Computed values

SnMnCu2 [Cmcm, #63], (100) in-plane biaxial strain of -2.25% by DFT-r2SCAN → calculated E_gap 0.0 eV